* PtBi2 in P31m: LAK D(E) averaged from about 0.2 eV below to about 0.2 eV above EF 0.443 states/eV per atom